Calculated properties

gamma-ammonium silicofluoride by r2SCAN+rVV10 -> Si-site V_zz 0.024 ×10²¹ V/m², electric field gradient asymmetry η at the silicon nucleus 0.00
CuTaVS4 (Imma) by r2SCAN -> Cu-site V_zz -1.54 ×10²¹ V/m², electric field gradient asymmetry η at the copper nucleus 0.86, Cu NQCC (absolute value) 8.20 MHz, highest NQR transition frequency for Cu 4.57 MHz, Ta-site V_zz 11.8 ×10²¹ V/m², electric field gradient asymmetry η at the tantalum nucleus 0.25